We ran r2SCAN with semicore states on an In atom (bonded to 5 O at 2.05 to 2.23 Å) in amorphous ternary oxide containing indium and gallium in a mole ratio of 2 to 1 (quenched, defect-free, sample ID 6) (remark: such values missed their lab check, which had only other elements; a learned potential made the glass; the sign means little, as η is near 1) and found that its ¹¹⁵In quadrupolar coupling constant C_Q is 295 MHz. We ran HSE06 at r2SCAN's lattice on $\mathrm{P_{Si}}$–$\mathrm{La_{Hf}}$ in tetragonal HfSiO$_{4}$ (space group I4$_{1}$/amd, No. 141) (charge 0, C2v symmetry, local vibrational mode: the only one) (remark: its lab check passed, but had no case like this; may lie within the host's longitudinal optical band) and found that its mode frequency (harmonic) is 1148 cm-1. We ran LAK on r2SCAN geometries on AlN:C (P63mc, [C] = 1.3×10²¹ cm⁻³, 2.78% of Al sites) (neutral-dopant supercell, cell held at the pristine r2SCAN lattice, mirror-only site symmetry, spin-orbit coupling omitted) (remark: not checked against measurements) and found that its net magnetic moment per dopant is 1 μ_B, its atom-resolved magnetic moment M(C) is 0.47 μ_B and its magnetic moment on the neighbours of C is 0.01 μ_B. When the point defect $\mathrm{Nb_{Ti}}$ in hexagonal Ti$_{5}$Si$_{3}$ (space group P6$_{3}$/mcm, No. 193) (energetically preferred site among the inequivalent ones) is calculated with RPBE on r2SCAN geometries (remark: not checked against measurements), the solution energy of Nb relative to bulk Nb and bulk Ti is 0.22 eV. When gaseous TeMe(OtBu) (name: (tert-butoxo)(methyl)tellurium) is calculated with G0W0@ωB97X-D3(BJ)//ωB97X-D3(BJ), the binding energy of the occupied level numbered 1 from the HOMO, degenerate sets counted once is 7.7 eV. When the reaction TiCpCl3(g) + 2 SiCl4(g) + 13 H2(g) → TiSi2(s) + 5 CH4(g) + 11 HCl(g) is calculated with ωB97M(2) with measured sublimation enthalpies and rev-vdW-DF2's formation energy of the solid (remark: the same calculation in ωB97M-V missed its lab check), the heat of reaction at 298 K (ΔH) is 3.18 eV. We ran HSE06+D3(BJ) on an O-vacancy defect close to the Al$_{2}$O$_{3}$ (amorphous)/SnO(001) heterointerface (distance from interface 2 into SnO = 7.6 Å, 4 bonds to Sn) (remark: one site in one model; one charge is only metastable; not converged with the cell's size; this method missed its lab check) and found that its vertical charge transition level above the SnO VBM (charge +2 → +1) is 0.31 eV, its energy gained by relaxing the defect in charge state +1 from the geometry of charge state +2 is 0.57 eV, its vertical charge transition level above the SnO VBM (charge +1 → +2) is -0.69 eV, its energy gained by relaxing the defect in charge state +2 from the geometry of charge state +1 is 0.44 eV and its configuration-coordinate difference ΔQ between the +2 and +1 charge states is 5.9 amu^½ Å. We ran PBEsol on HSE06 geometries on $\mathrm{H_{i}}$–$\mathrm{La_{Zr}}$ in monoclinic ZrO$_{2}$ (space group P2$_{1}$/c, No. 14) (charge +1, spin 1/2, about C1 symmetry, nucleus: Zr with 7 O at 2.03 to 2.32 Å, 3.95 Å from the atom with the most spin) (remark: a lower, rearranged state exists; the isotropic part lacks core polarization) and found that its axial hyperfine parameter b of ⁹¹Zr (defined by A∥ = a + 2b) is -4.32 MHz. We ran HSE06//r2SCAN+rVV10 on the reaction HF(g) → HF(surface, split or whole) on aminated m-HfO$_{2}$(001) (initially 3.8 μ-NH$_{2}$ nm⁻² and 3.8 μ-OH nm⁻²) at an adsorbed HF coverage of 7.6 nm⁻² (1.05 nm² slab cell) (remark: not checked against measurements; a rebuilt layer, which a real surface needn't reach; the starting surface has a lower form) and found that its cumulative average reaction energy up to this coverage, starting from zero is -1.54 eV and its avg. reaction energy, initial coverage 5.7 nm⁻², final coverage as stated is -1.16 eV. We ran optB88-vdW//rev-vdW-DF2 on CH3CH2OH adsorbed on Rh(111) precovered with 1.9 acac per nm² (1.57 nm² cell, acac: acetylacetonate) (remark: the same calculation in rev-vdW-DF2 missed its lab check on clean surfaces) and found that its adsorption energy E$_{ads}$ (negative = bound) is -1.01 eV. We ran RPBE//rev-vdW-DF2 on SiH3CH3 adsorbed on Si-terminated CoSi2(111) precovered with 5.4 Co per nm² (1.12 nm² cell) (remark: the same calculation in rev-vdW-DF2 missed its lab check on clean surfaces; an adsorbed state may be short-lived; it may split as it lands; it binds differently on the clean surface) and found that its adsorption energy difference from the bare surface (positive if weaker) is -1.12 eV. When the etch step (*O)2(*SiCl)SiCl + Cl(g) → (*O)(*SiCl)SiCl2 + *O• (Cl• breaking the Si-O back bond, from the Si side; O inserted in two of its back bonds) on Si(100)-(2×1), with one Cl on each dimer atom (1.18 nm² cell) is calculated with RPBE//r2SCAN+rVV10 (remark: not checked against measurements; other bonds change too; without the halogen atom's spin-orbit coupling), the reaction energy with the separated reactants as the zero of energy is -1.35 eV. When an O atom (bonded to 1 In and 2 Ga; to 2 In and 1 Ga without the defect; 2.36 Å from the defect) at an O vacancy (charge +2; the missing O was bonded to 2 In and 1 Ga; nearest metals In at 2.3 Å, Ga at 2.3 Å, In at 2.4 Å, Ga at 3.2 Å and In at 3.4 Å) in amorphous ternary oxide containing indium and gallium in a mole ratio of 3 to 1 is calculated with HSE06 on r2SCAN geometries (remark: such values missed their lab check; a learned potential made the glass; includes a lasting rearrangement of the glass), the ¹⁷O quadrupolar coupling constant C_Q is 5.83 MHz. We ran DD-PBE0 on HSE06 geometries on Mg on Al's site next to Si on Al's site in alpha-Al2O3 (space group R-3c) (charge +1, spin 1/2, about C1 symmetry, nucleus: Al with 6 O at 1.83 to 2.05 Å, 2.05 Å from the atom with the most spin) (remark: the isotropic part lacks core polarization) and found that its ²⁷Al isotropic hyperfine coupling constant is -9.38 MHz and its ²⁷Al anisotropic hyperfine constant b (A∥ = a + 2b) is 0.95 MHz. We ran r2SCAN meta-GGA on an ordered alloy with B on 1 of 8 In sites in InP (space group F-43m, No. 216) (charge-neutral In$_{7}$BP$_{8}$ cell with F-43m symmetry, sheared on the (111) plane in the [11-2] direction, remaining stresses relaxed to zero) and found that its strain normal to the shear plane at 1.4% shear strain is 0.0 %, its strain normal to the shear plane at 3.5% shear strain is 0.0 %, its strain normal to the shear plane at 7% shear strain is 0.0 %, its strain normal to the shear plane at 10.5% shear strain is 0.0 %, its strain normal to the shear plane at 14% shear strain is 0.0 % and its strain normal to the shear plane at 17.5% shear strain is -0.1 %. We ran HSE06 on r2SCAN geometries on an In atom (bonded to 6 O; 3.51 Å from the defect) at an O vacancy (charge +2; the missing O was bonded to 3 In; nearest metals In at 2.7 Å, In at 2.7 Å, Ga at 2.8 Å, In at 2.9 Å and In at 3.2 Å) in amorphous ternary oxide containing indium and gallium in a mole ratio of 1 to 1 (remark: such values missed their lab check, which had only other elements; a learned potential made the glass) and found that its ¹¹⁵In quadrupolar coupling constant C_Q is 267 MHz. We ran r2SCAN-D4//ωB97X-D3(BJ) on the gas-phase ion-pair formation e⁻ + Hf(OMe)3(OSiMe3) → Hf(OMe)2(OSiMe3)⁺ (rearranged) + OCH3⁻ + e⁻ (remark: not checked against measurements) and found that its E$_{th}$ (thermochemical, 0 K) is 9.12 eV. We ran r2SCAN-D4/SMD//B3LYP-D4 on Zr–N bond breaking by HF$_{2}$⁻(aq) in the ZrF$_{3}$-NH$_{2}$ cluster model of an oxidized Zr nitride surface (1 M etchant, 3 more waters treated explicitly, bond from the metal to the incoming group forms first) (remark: this method missed its lab check; includes the metal's uptake of water; the metal may hold too few waters) and found that its ΔG(separated reactants → reactant complex) at 25 °C is -142.5 kJ mol⁻¹, its Gibbs free energy of the first transition state (Zr-F bond formation and H transfer) relative to the separated reactants at 25 °C is -121.7 kJ mol⁻¹, its Gibbs energy change at 25 °C from the separated reactants to the first intermediate (bond uncleaved, metal bearing a new group other than water) is -174.5 kJ mol⁻¹, its Gibbs free energy change ΔG on going from the separated reactants to the second TS (Zr–F bond formation) at 25 °C is -150.8 kJ mol⁻¹, its ΔG(IM2) relative to isolated reactants (bond unbroken, new metal-bound group other than H₂O, T = 25 °C) is -206.1 kJ mol⁻¹ and its Gibbs energy ΔG of the Zr–N bond-breaking transition state TS3 at 25 °C referenced to infinitely separated reactants is -165.7 kJ mol⁻¹. When the reaction O-GaMe2* + MeNH2 → O-GaMe(NHMe)* + CH4 (co-reactant's ligand exchange; following O-H* + GaMe3 → O-GaMe2* + CH4; the grafted Ga is bonded to one O and one OH of the surface) on α-cristobalite SiO2(101) with 4.9 single silanols per nm² (1.63 nm² cell) is calculated with HSE06-D3(BJ)//r2SCAN+rVV10 (remark: not checked against measurements; includes a rearrangement of the surface), the reactant adsorption energy (negative if bound) is -1.22 eV. We ran HSE06 hybrid DFT on the point defect $\mathrm{As_{Se}}$ in cubic ordered Mg$_{0.25}$Zn$_{0.75}$Se (space group P-43m, No. 215) (ordered phase of the alloy) (remark: a charge may not be stable; a further charge may be stable; not checked against measurements) and found that its most positive stable charge state is 2 e. When an N dangling bond (backed by two Si) near the interface of Si3N4 on GaN(1-100) (1.5 Å into the a-Si$_{3}$N$_{4}$ from interface 1) is calculated with HSE06 hybrid DFT (remark: one site in one model), the total spin magnetization in charge state 0 is 1 μ_B, the shortest bond length of the N atom, to Si, charge state 0 is 1.689 Å, the IAO charge of the N atom, charge state 0 is -0.84 e and the largest atomic Hirshfeld spin population, on N, charge state 0 is 0.59 μ_B. When a Zn atom (bonded to 4 O; 3.86 Å from the defect) at an O vacancy holding one H (charge -1; as H on metal; the missing O was bonded to 1 In, 1 Ga and 2 Zn; nearest metals Ga at 1.7 Å, Zn at 1.9 Å, In at 2.1 Å, Zn at 2.2 Å and Zn at 3.4 Å) in amorphous InGaZnO4 (cooled at 270 K/ps) is calculated with r2SCAN meta-GGA (remark: such values missed their lab check; a learned potential made the glass; metals trap two of the electrons, and in HSE06 such forms are almost never as stable as charge +1), the QCC C_Q for Zn-67 is 25.4 MHz and the quadrupole asymmetry parameter η is 0.83. We ran ωB97M-V/SMD//B3LYP-D4 with no outer waters and a literature proton hydration energy on the aqueous equilibrium [Sc(NH2OH)(H2O)6]³⁺ ⇌ [Sc(NH2O)(H2O)5]²⁺ + H2O + H⁺ (ligand, in any protonation state: hydroxylamine) (remark: this method missed its lab check; the method's mean absolute error on like measurements is 4.1 log units) and found that its pKa (25 °C) is -3.9 and its Δ$_{r}$G° at 25 °C is -22.2 kJ mol⁻¹. We ran HSE06 ΔSCF on r2SCAN+rVV10 geometries on a C atom (bonded to 2 C and O) of intact adsorbed hexafluoroacetylacetone (enol) on clean β-Ga$_{2}$O$_{3}$(010) surface (adsorbed at a surface density of 0.73 × 10¹⁴ per cm²) (remark: not checked against measurements; the surface is metastable, as it has a lower form; at best metastable, as a reacted form is lower; a bond of the surface opens) and found that its XPS chemical shift of C 1s referenced to C bound to O and 2 C in gaseous Hhfac, with bond lengths to heavy atoms of 1.31, 1.36 and 1.52 Å is -1.37 eV.